First-principles data

| Compound | System | Method | Remark | Result |
|---|---|---|---|---|
| 4H polytype of SiC (P6₃mc) with magnesium substituted for 2.78% of its silicon atoms (1.3×10²¹ dopants per cm³) | neutral impurity under periodic boundary conditions, cubic-like (k) site surrounded by 4 C, site-symmetry group 3m, cell held at the undoped r2SCAN lattice, without spin-orbit coupling | TASK on r²SCAN geometries | not checked against measurements | calculated band gap Eg of the undoped host 2.955 eV |
| zinc-blende Si0.5Ge0.5 | V_Si–Sb_Si complex, ordered compound, not a random alloy, M_tot(q = -1) = 2 μB, M_tot(q = -2) = 1 μB | hybrid DFT (HSE06) | the same atoms are lower as another defect; the spin is unsure; a lower electronic state was found; it has rearranged away from the named sites; such values missed their lab check | Franck–Condon relaxation energy in charge state -2 after a vertical transition from charge state -1 0.53 eV |
| monoclinic (P21/c) ZrO2 with Y on 6.25% of the cation sites and W on 3.12% of the cation sites | stress-free, one quasi-random Zr29Y2WO64 cell | r²SCAN+rVV10 | - | mean Bader charge on Y atoms 2.24 e; mean Bader charge on Zr atoms 2.68 e; mean Bader charge on W atoms 3.13 e; mean Bader charge on O atoms -1.33 e |
| an extra Ni atom in amorphous SiO2 of low density | charge 0, mean over cells | DFT (r2SCAN) | not checked against measurements; the glass is a bond-switching model | migration barrier over 10 Å from the lowest-energy site 1.37 eV |
| a-GaZnO (Ga:Zn = 1:5) | Ga atom (bonded to 4 O; 2.62 Å from the defect) at interstitial H (charge +1; as a hydroxyl; nearest metals Ga at 2.4 Å, Zn at 2.4 Å, Zn at 2.5 Å, Ga at 2.6 Å and Zn at 2.7 Å) | DFT (r2SCAN) | such values missed their lab check; a learned potential made the glass | ⁷¹Ga NMR quadrupolar coupling parameter C_Q 9.8 MHz; asymmetry parameter η of the electric field gradient tensor 0.67 |
| α-cristobalite SiO2(101) slab bearing 4.9 single silanols (≡Si-OH) per square nanometer of surface | band of the rock of CH3 bonded to Si (the highest in wavenumber of 3 such; 3 modes per cell) at the reacting site before the step O-SiMe3* + Si2Cl6 → O-Si(SiCl3)Cl2* + SiMe3Cl (earlier: SiMe3(NMe2) binds at O-H and loses NMe2 as HNMe2; SiCl3 = trichlorosilyl), 1.6 nm² per periodic cell | r²SCAN+rVV10 | such values missed their lab check in r2SCAN+rVV10 | intensity-weighted average harmonic wavenumber 856 cm^-1; harmonic band position after H → D exchange 751 cm^-1 |
| a-InGaZnO4 model prepared by cooling at 3 K/ps | O atom (bonded to 4 In; to 3 In without the defect; 3.93 Å from the defect) at an O vacancy (charge +2; the missing O was bonded to 2 In and 2 Zn; nearest metals Zn at 2.1 Å, In at 2.2 Å, In at 2.3 Å, Zn at 2.5 Å and Ga at 2.7 Å) | HSE06 on r²SCAN geometries | such values missed their lab check; a learned potential made the glass; includes a lasting rearrangement of the glass | ¹⁷O C_Q 2.97 MHz |
| a-InZnO (In:Zn = 1:2) | O atom (bonded to 2 In and 2 Zn; 2.93 Å from the defect) at an O vacancy (charge +2; the missing O was bonded to 1 In and 3 Zn; nearest metals Zn at 2.1 Å, Zn at 2.3 Å, In at 2.6 Å, Zn at 2.9 Å and Zn at 2.9 Å) | LAK on r²SCAN geometries | such values missed their lab check; a learned potential made the glass | ¹⁷O C_Q -2.97 MHz |